First-principles data

Q: What does PBEsol on HSE06 geometries give for a tungsten interstitial defect (W_{i}) in wurtzite GaN (charge +1, spin 1/2, about Cs symmetry, nucleus: Ga with 4 N at 1.88 to 1.96 Å, 3.51 Å from the atom with the most spin) (remark: the isotropic part lacks core polarization)?
A: The isotropic ⁶⁹Ga hyperfine coupling a is 71.6 MHz and the axial ⁶⁹Ga hyperfine coupling b (A∥ = a + 2b) is 3.18 MHz.

Q: What does r2SCAN+rVV10 give for a C atom (bonded to H, 2 C and Mg; one of 7 alike) of intact adsorbed MgCp2 on bare (110) face of GaAs (surface coverage 0.74 nm⁻²) (remark: partly dissociated, with a bond stretched by over 18%)?
A: The bond length C-H is 1.08 Å, the shortest bond length C-C is 1.41 Å, the longest bond length C-C is 1.42 Å, the bond length C-Mg is 2.35 Å and the height above the adsorbate-free surface's top heavy atom is 2.3 Å.

Q: What does HISS + transition-state theory with a kT/h prefactor give for an O vacancy near the interfaces of HfO2 over SiO2 on Si(110) (2.0 Å into the amorphous SiO2 from interface 3, the second interface of SiO2 with HfO2, total charge +1, reaction: H in the O vacancy → the vacancy + H on a nearby anion) (remark: one path at one site in one model; the products have a lower arrangement; not checked against measurements)?
A: The log10 of the zero-point-corrected reverse rate per second (at 125 °C) is 8.2 and the log10 of the zero-point-corrected reverse rate per second (at 400 °C) is 10.4.

Q: What does HSE06 ΔSCF on r2SCAN geometries give for a nitrogen–gallium defect pair (N_{O}–Ga_{Hf}) in ordered Hf0.5Zr0.5O2 (Pc) (polar orthorhombic phase, Hf and Zr in alternate (001) planes, charge +2, on the O site with 2 Hf at 2.12 to 2.24 Å and 2 Zr at 2.15 to 2.26 Å, atom: N with 2 O at 1.44 to 1.47 Å, 1 Ga at 1.96 Å and 2 Zr at 2.44 to 2.84 Å, part of the defect) (remark: such values missed their lab check)?
A: The core-level N 1s binding-energy shift (relative to N on O's site at charge -1) is 6.47 eV.

Task: estimate the rev-vdW-DF2 result for an ordered monolayer of the amine C6H7N (R-NH2 → RNH2*, R = phenyl) on bare Au(111) (4.58 molecules per nm², 2 per cell) (remark: not checked against measurements; without the herringbone reconstruction; no molecule is bonded to the surface).
Answer: reaction energy per molecule (from the uncoated surface and the gas, negative if favourable) -0.79 eV and reaction energy per area (from the uncoated surface and the gas, negative if favourable) -3.6 eV/nm²

Task: estimate the B3LYP-D4/C-PCM result for the intermediate in the aqueous cleavage of the Si-C bond of Si(OH)3-CH3 (a cluster model of a low-k organosilicate) by F⁻ (2 further explicit waters, etchant at 1 mol/L, associative path; at this point: adduct).
Answer: Si-C distance (bond to the leaving group) 1.879 Å, Si-F distance (new bond) 1.802 Å and angle between the new bond and the bond to the leaving group 90 degrees

Q: What does harmonic transition-state theory on optB88-vdW//rev-vdW-DF2 give for the step CH3OH* → CH3O* + H* on DMBD-precovered Ru(10-15) (1.2 DMBD/nm²) (1.69 nm² cell, dmbd: 2,3-dimethylbutadiene) (remark: the same calculation in rev-vdW-DF2 missed its lab check on clean surfaces' barriers; any barrier to entering the layer is left out)?
A: The log10 of the reaction probability per collision from the gas (300 °C, if the layer doesn't block it) is 0.0.

Q: What does r²SCAN give for an O atom (bonded to 1 In, 1 Ga and 1 Zn; 3.48 Å from the defect) at an O vacancy holding one H (charge -1; as H on metal; the missing O was bonded to 3 In; nearest metals In at 1.9 Å, In at 2.2 Å, In at 2.2 Å, Zn at 3.5 Å and Zn at 3.5 Å) in a-In–Ga–Zn–O with cation ratio In:Ga:Zn = 3:1:2 (remark: such values missed their lab check; a learned potential made the glass; it may ionize in a larger cell; metals trap two of the electrons, and in HSE06 such forms are almost never as stable as charge +1; includes a lasting rearrangement of the glass)?
A: The quadrupole coupling C_Q of ¹⁷O is 5.29 MHz and the field-gradient asymmetry η is 0.60.

Task: estimate the optB88-vdW//rev-vdW-DF2 result for the reaction TiCpCl3* → TiCpCl2* + Cl* on Si-terminated C54-TiSi2(111) precovered with 17.6 Ti per nm² (A = 1.36 nm²) (remark: the same calculation in rev-vdW-DF2 missed its lab check on clean surfaces' barriers; it binds differently on the clean surface).
Answer: energy of the transition state less that on the clean surface, both relative to the gas -4.32 eV

Task: estimate the r2SCAN+rVV10 result for a free-standing (100) film of 6 cation layers cut from α-PbO2-type (Pbcn) TiO2 (indexed on a 4.5 × 5.5 × 4.9 Å cell, with 3 H2O taken up on each face per 27 Å² cell) (remark: not checked against measurements).
Answer: mean cation Bader charge in cation layer 1 (counted from the surface, mean of both faces) 2.36 e, mean cation Bader charge in cation layer 2 (counted from the surface, mean of both faces) 2.35 e and mean cation Bader charge in cation layer 3 (counted from the surface, mean of both faces) 2.35 e

Q: What does r2SCAN molecular dynamics give for one impact of a neutral 15 eV Ar atom on half-monolayer O on Mo(110), (2×1) structure with O in threefold-coordinated hollow sites (incidence 0° from the normal, target 0.1 Å from the outermost atom, O, straight path 0.10 Å from O elevated 1.1 Å above the top and 1.65 Å from Mo at the top, T_slab = 0 K, depth counted down from the host's highest atom, negative above) (remark: one trajectory, not a mean)?
A: The depth of the projectile (at 94.7 fs) is -2.42 Å, the depth of the projectile (at 115.7 fs) is -3.04 Å, the depth of the projectile (at 136.7 fs) is -3.66 Å and the depth of the projectile (at 157.7 fs) is -4.28 Å.

Task: estimate the transition-state theory on RPBE//r2SCAN+rVV10 result for the ligand transfer F* + HBr → Br* + HF, which hands Br to a top Si atom (originally bonded to 3 O and 1 F) on a-SiO2 surface, F surface density 4.1 nm⁻² (cell area 1.45 nm²) (remark: r2SCAN+rVV10 missed its lab check on barriers; one patch of a glass that a learned potential made; the surface is metastable, as it has a lower form).
Answer: log10 of the rate of crossing the barrier in s⁻¹ (from the gas at 1 Torr, per free site, 150 °C) -20.2, log10 of the rate of crossing the barrier in s⁻¹ (from the gas at 1 Torr, per free site, 250 °C) -15.9 and log10 of the rate of crossing the barrier in s⁻¹ (from the gas at 1 Torr, per free site, 350 °C) -12.9

Task: estimate the PBE0-D3(BJ)//ωB97X-D3(BJ) result for gaseous Cu(acac)(NMe3) (name: (acetylacetonato)(trimethylamine)copper) (remark: not checked against measurements; the double hybrid and the other functionals disagree).
Answer: vertical ionization energy 6.52 eV and adiabatic ionization energy 6.12 eV

Task: estimate the r²SCAN result for Si on In's site next to a vacancy of In in zinc-blende InP (F-43m) (charge -1, C1 symmetry, local vibrational mode: the 7th highest of 7, in a phonon gap).
Answer: share of the mode's kinetic energy (on the defect's Si) 0.27, share of the mode's kinetic energy (on a P 2.34 Å from the defect's Si, the higher in share of 2 such) 0.26, share of the mode's kinetic energy (on a P 2.32 Å from the defect's Si) 0.09, share of the mode's kinetic energy (on a P 2.34 Å from the defect's Si, the lower in share of 2 such) 0.04, share of the mode's kinetic energy (on a P 2.25 Å from the defect's Si) 0.03 and angle of the motion from a ⟨111⟩ direction (for the defect's Si) 6 degrees

Task: estimate the r²SCAN result for an O atom (bonded to 1 In and 2 Ga; 2.94 Å from the defect) at interstitial H (charge -1; as a hydroxyl; nearest metals Zn at 2.4 Å, Ga at 2.6 Å, In at 2.7 Å, In at 2.8 Å and Ga at 3.0 Å) in a-In–Ga–Zn–O with cation ratio In:Ga:Zn = 2:3:1 (remark: such values missed their lab check; a learned potential made the glass; it may ionize in a larger cell; metals trap two of the electrons, and in HSE06 such forms are almost never as stable as charge +1).
Answer: quadrupole coupling C_Q of ¹⁷O 6.33 MHz and field-gradient asymmetry η 0.25

Task: estimate the r²SCAN result for an interstitial O2 molecule in amorphous In-Zn oxide (In:Zn = 1:2) (at a site beside a void where it rests at charge 0 as a triplet O2 molecule, with O bonded to Zn at 2.44 Å, and O bonded to Zn at 2.21 Å, Zn at 2.38 Å, Fermi level at the conduction band minimum, against O2 gas) (remark: a learned potential made the glass; not checked against measurements, and a related check on crystals missed; without dispersion; one site in one model; in a larger cell the conduction band may take its electrons).
Answer: formation energy (charge -2) 0.54 eV